Simulation summary

crystal & space group & method & magnetic moment [μB/atom] \\
\hline
ScSbS₃ & Pnma, No. 62 & r²SCAN+rVV10 & 0.0 \\
Ba16InAl31O64 & P1 & DFT-r2SCAN & 0.0 \\